First-principles data

Ti8CrLa7Sb8O48 (P312), (10-11)-oriented surface
functional: DFT (r2SCAN)
surface formation energy: 0.9 J/m²

RbCd4As3 (R-3m), (0001) surface
functional: DFT (r2SCAN)
surface formation energy: 0.4 J/m²